[transition-state theory on PBEsol] one adsorbed Rh atom at a B-type step (triangular microfacet) of Rh(111) with an alternating Rh–Ag step edge (remark: the same calculation in r2SCAN+rVV10 missed its lab check on barriers; the adatom is metastable, as it's lower once it enters or rearranges the surface; the added element's arrangement is assumed): step-down hop rate per path at 25 °C = 3.3e-13 s⁻¹, step-down hop rate per path at 100 °C = 3.4e-08 s⁻¹, step-down hop rate per path at 250 °C = 0.017 s⁻¹, step-down hop rate per path at 400 °C = 26 s⁻¹